{"formula": "cubic Y2O3", "sg": "#206", "case": "interstitial O adjacent to Al replacing Y (O_{i}–Al_{Y}), charge -2, C1 symmetry", "xc": "PBEsol at r2SCAN's lattice", "average Al–O bond length over 3 bonds to the defect Al [Å]": 1.793, "shortest O–Al bond length at the defect [Å]": 1.760}